DFT results

* orthorhombic IrMo2Ni (space group Pmm2): r2SCAN meta-GGA ΔE_f -0.15 eV atom⁻¹